With HSE06 hybrid DFT, we obtain for Al on Si's site next to Hf on Si's site in α-quartz SiO2 (space group P3221) (charge 0, spin 1/2, about C1 symmetry, nucleus: O with 1 Si at 1.62 Å and 1 Al at 1.73 Å, 2.38 Å from the atom with the most spin) (remark: HSE06, which gave the structure, may spread the hole too far) a smallest-magnitude principal value of the ¹⁷O hyperfine tensor of 8.42 MHz, a ¹⁷O principal hyperfine coupling constant (middle by magnitude) of 9.09 MHz, a largest-magnitude principal value of the ¹⁷O hyperfine tensor of -128 MHz and a core-polarization contribution to the ¹⁷O isotropic hyperfine coupling constant of 38.1 MHz.